Calculated properties

DFT (r2SCAN) predicts that an O atom (bonded to 1 In, 1 Ga and 2 Zn; 2.90 Å from the defect) (the higher in shift of 2 such) at interstitial H (charge -1; as H on metal; nearest metals Zn at 1.7 Å, Zn at 1.7 Å, Zn at 2.6 Å, Zn at 2.8 Å and Zn at 3.3 Å) in amorphous form of InGaZnO4 (remark: not checked against measurements; a learned potential made the glass; usually not the lowest form at this charge; includes a lasting rearrangement of the glass; without the cell's charged background, about 0.2 eV higher per unit of positive charge; with the core hole its sign may differ) has an initial-state O 1s binding-energy shift (relative to its element's mean in the defect-free film) of 0.36 eV and an initial-state O 1s binding-energy shift (relative to the same atom without the defect) of 0.02 eV.